Calculated properties

tetragonal silver zinc phosphate (AgZnPO₄) in I-4
functional: r²SCAN
energy of formation: -1.8 eV/atom